DFT results

Q: What does SG4 give for GaAlS2Se in Cm (biaxially strained by +1% in the (100) plane, cell otherwise fixed)?
A: The energy difference ΔE with respect to the unstrained lattice is 1.016 meV/atom and the half-trace of the in-plane stress tensor (compression negative) is 0.847 GPa.

Task: estimate the Tersoff (force field) result for ZnO in F-43m (+1.6% biaxial strain in the (110) plane).
Answer: energy difference ΔE with respect to the unstrained lattice 4.784 meV/atom and half-trace of the in-plane stress tensor (compression negative) 4.143 GPa

Task: estimate the GFN1-xTB (tight binding) result for zinc-blende Si0.5Ge0.5 ((111) in-plane biaxial strain of +1.5%).
Answer: energy difference ΔE with respect to the unstrained lattice 4.900 meV/atom and half-trace of the in-plane stress tensor (compression negative) 2.214 GPa

Task: estimate the GGA-PBEsol result for Y2ScInN4 in Pmm2 (-3.6% uniaxial strain along [001]).
Answer: energy difference ΔE with respect to the unstrained lattice 17.61 meV/atom and uniaxial normal stress (compression negative) -12.09 GPa

Task: estimate the GGA-PBEsol result for ordered Sr0.5Ca0.5O2 in C2 ((001) in-plane biaxial strain of +3%).
Answer: energy difference ΔE with respect to the unstrained lattice 9.809 meV/atom and half-trace of the in-plane stress tensor (compression negative) 3.919 GPa

Task: estimate the GGA-PBEsol result for chalcopyrite copper indium diselenide ((110) in-plane biaxial strain of +2.4%).
Answer: energy difference ΔE with respect to the unstrained lattice 8.859 meV/atom and half-trace of the in-plane stress tensor (compression negative) 2.441 GPa

Q: What does WC give for tungsten trioxide in P2_1/c (+3.6% [001]/[010] shear strain)?
A: The energy difference ΔE with respect to the unstrained lattice is 1.889 meV/atom and the τ_shear is 1.280 GPa.

Task: estimate the GFN1-xTB (tight binding) result for AlB3N4 in P-4m2 ((001) in-plane biaxial strain of +3.6%).
Answer: energy difference ΔE with respect to the unstrained lattice 31.27 meV/atom and half-trace of the in-plane stress tensor (compression negative) 18.39 GPa

Q: What does GAM give for PbSnSSe in P2/m (-1.5% uniaxial strain along [100])?
A: The energy difference ΔE with respect to the unstrained lattice is 1.271 meV/atom and the uniaxial normal stress (compression negative) is -0.876 GPa.

Task: estimate the r²SCAN+rVV10 result for trigonal Se in P3121 (+0.8% biaxial strain in the (11-20) plane).
Answer: energy difference ΔE with respect to the unstrained lattice 0.580 meV/atom and half-trace of the in-plane stress tensor (compression negative) 0.462 GPa

Task: estimate the GGA-PBEsol result for PbCdSnS3 in P3m1 ((0001) in-plane biaxial strain of -1.5%).
Answer: energy difference ΔE with respect to the unstrained lattice 3.083 meV/atom and half-trace of the in-plane stress tensor (compression negative) -1.446 GPa

Q: What does PET-OMAD-S (machine-learned potential) give for Cs3K2AuSb2 in R-3m (+1.2% biaxial strain in the (0001) plane)?
A: The energy difference ΔE with respect to the unstrained lattice is 1.367 meV/atom and the half-trace of the in-plane stress tensor (compression negative) is 0.451 GPa.

Task: estimate the DFT-LDA result for In3AlAs2Sb2 in Pmm2 (+1% uniaxial strain along [010]).
Answer: energy difference ΔE with respect to the unstrained lattice 0.645 meV/atom and uniaxial normal stress (compression negative) 0.715 GPa

Task: estimate the GGA-PBEsol result for BaGaAlSe4 in P4/nbm (+0.75% biaxial strain in the (001) plane).
Answer: energy difference ΔE with respect to the unstrained lattice 0.377 meV/atom and half-trace of the in-plane stress tensor (compression negative) 0.436 GPa

Q: What does r²SCAN give for BaMg5P4 in P-3m1 (uniaxial strain ε = +1.5% along [1-100])?
A: The energy difference ΔE with respect to the unstrained lattice is 1.068 meV/atom and the uniaxial normal stress (compression negative) is 1.020 GPa.

Q: What does PET-OMat-S (machine-learned potential) give for ordered GaAs0.5Sb0.5 in Cm (+3% strain along [100], no Poisson relaxation)?
A: The energy difference ΔE with respect to the unstrained lattice is 7.515 meV/atom and the uniaxial normal stress (compression negative) is 2.905 GPa.